Calculated properties

Heusler InTiCu2(331) | r²SCAN | surface energy 1.59 J m⁻²
Y2FeCrO6 (P21/c), (010) surface | r2SCAN+U | surface energy 1.55 J m⁻²
AlGa7Mg16Ag8Te32(100) (I-42m, No. 121) | r²SCAN | surface energy 0.87 J m⁻²
Nd2CuSn6 (Cmmm), (150) surface | r²SCAN | surface energy 0.89 J m⁻²
Zr3As (P42/n), (130) surface | r2SCAN+rVV10 | surface energy 2.06 J m⁻²
brownmillerite Al2Ca2O5(110) | r²SCAN | surface energy 1.53 J m⁻²
ReWB(021) (Fmmm, No. 69) | r²SCAN | surface energy 3.30 J m⁻²
AgLa4Te3(121) (P2/c, No. 13) | r²SCAN | surface energy 0.51 J m⁻²
ZrCu2Al5 (I4/mmm), (114) surface | r²SCAN | surface energy 1.16 J m⁻²
Ti3C2P(20-21) (P6_3/mmc, No. 194) | r²SCAN | surface energy 2.05 J m⁻²
BiInTi6(221) (Pm-3, No. 200) | r²SCAN | surface energy 1.67 J m⁻²
Y5Ag2Bi (I4/mcm), (114) surface | r2SCAN+rVV10 | surface energy 1.20 J m⁻²
Ga5Pd2Sc5(031) (Immm, No. 71) | r²SCAN (remark: perhaps lowered by a distortion) | surface energy 1.37 J m⁻²
KInSb4 (Pnma), (012) surface | r2SCAN+rVV10 | surface energy 0.57 J m⁻²
AgTiZr(001) (P4/nmm, No. 129) | r²SCAN | surface energy 1.44 J m⁻²
SnZn15Ba8O24(110) (Fmm2, No. 42) | r²SCAN (remark: perhaps lowered by a distortion) | surface energy 1.00 J m⁻²
KGdC2O6(110) (Pmc2_1, No. 26) | r²SCAN | surface energy 0.49 J m⁻²
AuCu2AsTe4(112) (I-42m, No. 121) | r2SCAN+rVV10 | surface energy 0.41 J m⁻²
ceria (CeO2) (Fm-3m, No. 225), (331) face | r²SCAN | surface energy 1.09 J m⁻² [experiment: CeO2 (Fm-3m): mean surface energy = 0.86 J/m² (surface enthalpy, hydrated surface, averaged over facets, calorimetry on nanoparticles)]
calciotantite (Ta4CaO11), (11-22) face | r²SCAN | surface energy 1.31 J m⁻²
Ru3V2Mg(0001) (P-3m1, No. 164) | r²SCAN | surface energy 2.48 J m⁻²
Pd4GaGe (Pnma), (100) surface | r²SCAN | surface energy 1.43 J m⁻²
Al4BaS7(100) (Pmn2_1, No. 31) | r²SCAN | surface energy 0.59 J m⁻²
AlPtZr4(112) (I422, No. 97) | r²SCAN | surface energy 1.81 J m⁻²